DFT results

NiCoSi4 (space group R-3m), substitutional germanium on the silicon site (GeSi) (4-fold site), 25% Ge / DFT-LDA / DOS within ~0.4 eV of E_F 0.214 states/eV per atom
Zr2Sn2S4Te3Se, sheet / GGA-PBEsol / DOS within ~0.4 eV of E_F 0.240 states/eV per atom
ordered PdGe0.5Si0.5 (space group Pmn2_1) / GGA-PBEsol / DOS within ~0.4 eV of E_F 0.273 states/eV per atom
SnTiSe2Te2 (space group Pm), neutral tin antisite on the titanium site (SnTi), 24-atom cell / TPSS / DOS within ~0.4 eV of E_F 0.407 states/eV per atom
Ti3Co3Ge2Si (space group P3), Sb substituting for Ge (next to 3 Co and 6 Ti), 1 in 6 / r²SCAN / DOS within ~0.4 eV of E_F 0.690 states/eV per atom
ZnScSi (space group P-6m2), substitutional titanium on the scandium site (TiSc), 16.7% Ti / DFT-LDA / DOS within ~0.4 eV of E_F 0.416 states/eV per atom
VHfO4 (space group Pmc2_1) / GGA-PBEsol / DOS within ~0.4 eV of E_F 0.229 states/eV per atom / spin polarization ratio near the Fermi energy 76.47 % / max. atomic spin moment m_s 1.002 μB
Sn3Sb2As (space group Immm) / GGA-PBE / DOS within ~0.4 eV of E_F 0.486 states/eV per atom / free-carrier plasma energy averaged over all directions 7.712 eV / direction-averaged ρλ 10.39 10⁻¹⁶ Ω m² / mixing energy relative to SnAs and SnSb in the Fm-3m structure 13.07 meV/atom
LuCu5 (space group F-43m) / WC / DOS within ~0.4 eV of E_F 0.487 states/eV per atom
MoSiC2 (space group P3m1) / r²SCAN / DOS within ~0.4 eV of E_F 0.392 states/eV per atom
OsZrP (space group P31m), substitutional sulfur on the phosphorus site (SP) (next to 6 Os and 3 Zr), 1 in 9 / GGA-PBEsol (remark: doubtful: the average over energy may be far from the value at the Fermi level itself, and can even change the other way) / DOS within ~0.4 eV of E_F 0.461 states/eV per atom
Si6CGe5 (space group P3m1), neutral germanium antisite on the silicon site (GeSi) (site 2 of 6), 36-atom cell / GFN1-xTB (tight binding) / DOS within ~0.4 eV of E_F 0.096 states/eV per atom
ZrN (zirconium nitride) (space group P6_3/mmc), substitutional carbon on the nitrogen site (CN), 1 in 18 / GGA-PBEsol / DOS within ~0.4 eV of E_F 0.272 states/eV per atom
PtHfSe3Te (space group P3m1), substitutional phosphorus on the selenium site (PSe) (site 2 of 3), under -1% of biaxial strain in the (0001) plane, 8.33% P / PBE+D3(BJ) / DOS within ~0.4 eV of E_F 0.294 states/eV per atom
Zr6CN5 (space group P2/m), neutral zirconium vacancy defect (VZr) (site 2 of 4), 24-atom cell / GGA-PBE / DOS within ~0.4 eV of E_F 0.243 states/eV per atom
CuCo2S4 (copper cobalt sulfide) (space group I4_1/amd), substitutional silver on the copper site (AgCu), 1 in 4 / rev-vdW-DF2 / DOS within ~0.4 eV of E_F 0.462 states/eV per atom
bcc indium / WC (remark: doubtful) / DOS within ~0.4 eV of E_F 0.512 states/eV per atom
fluorite-type cobalt disilicide (space group Fm-3m) / WC / DOS within ~0.4 eV of E_F 0.366 states/eV per atom
Cr3Ge2 (space group P-6m2), substitutional gallium on the germanium site (GaGe) (3-fold site), 1 in 12 / GGA-PBEsol / DOS within ~0.4 eV of E_F 0.729 states/eV per atom
SnC2Si9 (space group Cm) / r2SCAN+rVV10 / DOS within ~0.4 eV of E_F 0.234 states/eV per atom
ordered Ti2In0.5Al0.5C (space group P-6m2), neutral titanium vacancy defect (VTi) (site 2 of 2), 32-atom cell / GGA-PBE / DOS within ~0.4 eV of E_F 0.528 states/eV per atom
diamond-cubic Ge (space group Fd-3m) / WC+SOC / DOS within ~0.4 eV of E_F 0.045 states/eV per atom
Si2CSn (space group Cm) / r²SCAN / DOS within ~0.4 eV of E_F 0.207 states/eV per atom
Sn2Cu3Ag3 (space group Pmm2), under -0.75% of biaxial strain in the (100) plane (on the ordered crystal's own axes) / GGA-PBE / DOS within ~0.4 eV of E_F 0.249 states/eV per atom